formula; space group; system; theory; remark; effective energy of formation of the defect at low temperature, stoichiometric crystal [eV]
Al2 Sc1; No. 227; one excess Sc atom, Al-site kick-out, with the displaced Al kept in the cell; r²SCAN + dilute-defect thermodynamics; not checked against measurements; 4.74
Al2La; Fd-3m; added La atom, having taken the site of one Al, which it pushed off; RPBE + dilute-defect thermodynamics; not checked against measurements; 4.06